* RhTaO4 (I41md), Zr on Ta's site: the study of a defect (r2SCAN, against HSE06's band edges) defect formation energy for a midgap Fermi level, minimized over the allowed atomic chemical potentials 0.23 eV
* VSbO5 (C2/c), interstitial H: the study of a defect (r2SCAN+rVV10, against HSE06's band edges, with one trapped carrier's self-interaction removed) defect formation energy for a midgap Fermi level, minimized over the allowed atomic chemical potentials -0.78 eV
* Pb2BI7 (P1, no. 1), interstitial H atom (H_{i}): the study of a defect (r2SCAN+rVV10, against HSE06's band edges) defect formation energy for a midgap Fermi level, minimized over the allowed atomic chemical potentials 1.99 eV
* La2O2Te (lanthanum oxytelluride) (I4/mmm, no. 139), Sr incorporated on the La sublattice (Sr_{La}): the study of a defect (r2SCAN, against HSE06's band edges) defect formation energy for a midgap Fermi level, minimized over the allowed atomic chemical potentials -0.82 eV